formula & space group & functional & remark & formation energy referenced to the R3m phases of FeCoNi$_{3}$ and MnCoNi$_{3}$ [meV atom⁻¹] \\
\hline
Ni$_{6}$Co$_{2}$FeMn & No. 6 & DFT (LDA) & doubtful: it includes the strain energy of another functional's geometry & -4.867 \\